Within DFT (PBEsol), C$_4$MoSi$_2$W [P3m1] is found to have an elastic stiffness constant C$_{33}$ of 489.6 GPa, an elastic stiffness constant C$_{44}$ of 45.52 GPa, a Poisson's ratio (Voigt–Reuss–Hill average) of 0.352, a polycrystalline longitudinal sound velocity of 6.952 km s⁻¹, a speed of sound (shear waves, polycrystal) of 3.322 km s⁻¹ and a Debye temperature from elastic constants of 494.6 K.

Within DFT (PBEsol), CaLi$_2$Pt [P4/mmm] is found to have an elastic stiffness constant C$_{33}$ of 52.61 GPa, an elastic stiffness constant C$_{44}$ of 16.13 GPa, a directionally averaged bare plasma frequency of 4.385 eV, a ħω_p,ab of 3.884 eV, a Drude plasma energy ħω_p along the c axis of 5.245 eV and a direction-averaged resistivity scaling figure of merit (ρ$_{0λ}$) of 17.85 10⁻¹⁶ Ω m².

Within DFT (PBEsol), LaMg$_6$Zr [P4/mmm] is found to have an elastic stiffness constant C$_{33}$ of 67.06 GPa, an elastic stiffness constant C$_{44}$ of 44.41 GPa, a Poisson's ratio (Voigt–Reuss–Hill average) of 0.226, a polycrystalline longitudinal sound velocity of 5.059 km s⁻¹, a speed of sound (shear waves, polycrystal) of 3.011 km s⁻¹ and a Debye temperature from elastic constants of 346.6 K.

Within DFT (PBEsol), AgC$_3$FLa$_2$O$_9$ [P-6m2] is found to have an elastic stiffness constant C$_{33}$ of 160.2 GPa, an elastic stiffness constant C$_{44}$ of 17.67 GPa, a Poisson's ratio (Voigt–Reuss–Hill average) of 0.360, a polycrystalline longitudinal sound velocity of 5.421 km s⁻¹, a speed of sound (shear waves, polycrystal) of 2.539 km s⁻¹ and a Debye temperature from elastic constants of 370.0 K.

Within DFT (PBEsol), GeSSc [P4/nmm] is found to have an elastic stiffness constant C$_{33}$ of 172.2 GPa, an elastic stiffness constant C$_{44}$ of 37.39 GPa, a Poisson's ratio (Voigt–Reuss–Hill average) of 0.238, a polycrystalline longitudinal sound velocity of 6.089 km s⁻¹, a speed of sound (shear waves, polycrystal) of 3.570 km s⁻¹ and a Debye temperature from elastic constants of 453.3 K.

Within BEEF-vdW, F$_6$NiPb$_2$ [P-3] is found to have an elastic stiffness constant C$_{33}$ of 64.52 GPa, an elastic stiffness constant C$_{44}$ of 18.51 GPa, a maximum spin magnetic moment on a single atom of 1.686 μB, a Poisson's ratio (Voigt–Reuss–Hill average) of 0.304, a polycrystalline longitudinal sound velocity of 3.197 km s⁻¹ and a speed of sound (shear waves, polycrystal) of 1.698 km s⁻¹.

Within rVV10, ordered NbSe$_{1.75}$S$_{0.25}$ [R3m] is found to have an elastic stiffness constant C$_{33}$ of 51.90 GPa, an elastic stiffness constant C$_{44}$ of 9.16 GPa, a max. Γ phonon freq. (computed cell) of 327.8 cm⁻¹ and a Poisson's ratio (Voigt–Reuss–Hill average) of 0.316.

Within DFT (PBEsol), Mo$_5$NbRh$_2$ [P-4m2] is found to have an elastic stiffness constant C$_{33}$ of 466.0 GPa, an elastic stiffness constant C$_{44}$ of 73.87 GPa, a Poisson's ratio (Voigt–Reuss–Hill average) of 0.330, a polycrystalline longitudinal sound velocity of 6.202 km s⁻¹, a speed of sound (shear waves, polycrystal) of 3.123 km s⁻¹ and a Debye temperature from elastic constants of 420.6 K.

HfP$_2$Ti$_2$Zr [I4mm] was studied in DFT (r2SCAN), where its elastic stiffness constant C$_{33}$ equals 315.0 GPa, its elastic stiffness constant C$_{44}$ equals 93.02 GPa, its Poisson's ratio (Voigt–Reuss–Hill average) equals 0.256, its polycrystalline longitudinal sound velocity equals 6.282 km s⁻¹, its speed of sound (shear waves, polycrystal) equals 3.596 km s⁻¹ and its Debye temperature from elastic constants equals 469.6 K.

BaLaZn2Si2 [P-3m1] was studied in DFT (PBEsol), where its elastic stiffness constant C$_{33}$ equals 96.48 GPa, its elastic stiffness constant C$_{44}$ equals 38.72 GPa, its directionally averaged bare plasma frequency equals 2.781 eV, its ħω_p,ab equals 3.192 eV, its Drude plasma energy ħω_p along the c axis equals 1.683 eV and its direction-averaged resistivity scaling figure of merit (ρ$_{0λ}$) equals 21.33 10⁻¹⁶ Ω m².

P$_2$SeTe$_2$ [R-3m] was studied in rev-vdW-DF2, where its elastic stiffness constant C$_{33}$ equals 43.36 GPa, its elastic stiffness constant C$_{44}$ equals 19.82 GPa and its Poisson's ratio (Voigt–Reuss–Hill average) equals 0.230.

Within DFT (PBEsol), P$_4$Pd$_2$Sr [I4/mmm] is found to have an elastic stiffness constant C$_{33}$ of 153.6 GPa, an elastic stiffness constant C$_{44}$ of 27.80 GPa, a Poisson's ratio (Voigt–Reuss–Hill average) of 0.348, a polycrystalline longitudinal sound velocity of 5.363 km s⁻¹, a speed of sound (shear waves, polycrystal) of 2.586 km s⁻¹ and a Debye temperature from elastic constants of 324.6 K.

MgY2GeO6 [R-3] was studied in DFT (PBEsol), where its elastic stiffness constant C$_{33}$ equals 242.6 GPa, its elastic stiffness constant C$_{44}$ equals 51.50 GPa, its Poisson's ratio (Voigt–Reuss–Hill average) equals 0.305, its polycrystalline longitudinal sound velocity equals 6.296 km s⁻¹, its speed of sound (shear waves, polycrystal) equals 3.338 km s⁻¹ and its Debye temperature from elastic constants equals 500.6 K.

Within DFT (PBEsol), GaHf$_4$Si [I422] is found to have an elastic stiffness constant C$_{33}$ of 245.7 GPa, an elastic stiffness constant C$_{44}$ of 104.2 GPa, a Poisson's ratio (Voigt–Reuss–Hill average) of 0.246, a polycrystalline longitudinal sound velocity of 4.539 km s⁻¹, a speed of sound (shear waves, polycrystal) of 2.635 km s⁻¹ and a Debye temperature from elastic constants of 328.2 K.

CaZrP2 [R-3m] was studied in DFT (r2SCAN), where its elastic stiffness constant C$_{33}$ equals 149.3 GPa, its elastic stiffness constant C$_{44}$ equals 69.80 GPa, its Poisson's ratio (Voigt–Reuss–Hill average) equals 0.220, its polycrystalline longitudinal sound velocity equals 6.621 km s⁻¹, its speed of sound (shear waves, polycrystal) equals 3.967 km s⁻¹ and its Debye temperature from elastic constants equals 471.1 K.

Within PBE0+SOC, BaCsF$_3$ [R3c] is found to have an elastic stiffness constant C$_{33}$ of 31.46 GPa, an elastic stiffness constant C$_{44}$ of 13.65 GPa, a Poisson's ratio (Voigt–Reuss–Hill average) of 0.329, a polycrystalline longitudinal sound velocity of 3.263 km s⁻¹, a speed of sound (shear waves, polycrystal) of 1.647 km s⁻¹ and a Debye temperature from elastic constants of 187.3 K.